{"compound": "amorphous SiO₂ surface with an OH density of 4.1 nm⁻²", "system": "reaction [C8H11O2Si]* + Mo(CO)6 → [C8H11O2Si]Mo(CO)5* + CO at a full inhibitor layer of trimethoxy(phenyl)silane (bound by SiPh(OMe)3 + H* → SiC8H11O2* + CH4O; 2.1 per nm²), 1.45 nm² supercell", "method": "r2SCAN+rVV10", "remark": "one patch of a glass that a learned potential made; the slab has a lower form", "Bader partial charge on the reacting O atom in the transition-state structure [e]": -1.41, "Bader partial charge on the reacting Mo atom in the transition-state structure [e]": 1.44, "Bader partial charge on the reacting C atom in the transition-state structure [e]": 1.16}
{"compound": "bare monoclinic HfO2(-111)", "system": "reaction Hf(NMe2)3* → Hf(NMe2)2* + NMe2* (further dissociation; following Hf(NMe2)4 → Hf(NMe2)3* + NMe2*; the grafted Hf is bonded to three O of the surface), 1.31 nm² cell", "method": "r2SCAN+rVV10", "q_Bader of the reacting O atom at the TS [e]": -1.38, "q_Bader of the reacting Hf atom at the TS [e]": 2.56, "q_Bader of the reacting N atom at the TS [e]": -1.22}
{"compound": "amorphous Al₂O₃ surface with an OH density of 7.2 nm⁻²", "system": "reaction O-H* + MoCl5 → O-MoCl4* + HCl at a full inhibitor layer of acetylacetone (enol) (bound by Hacac + OH* → C5H7O2* + H2O; 3.6 per nm²), 1.11 nm² supercell", "method": "r2SCAN+rVV10", "remark": "a surface atom is drawn up, over an unknown barrier; an unconfirmed saddle; one patch of a glass that a learned potential made; the slab has a lower form", "Bader partial charge on the reacting O atom in the transition-state structure [e]": -1.22, "Bader partial charge on the reacting H atom in the transition-state structure [e]": 0.49, "Bader partial charge on the reacting Mo atom in the transition-state structure [e]": 2.19, "Bader partial charge on the reacting Cl atom in the transition-state structure [e]": -0.49}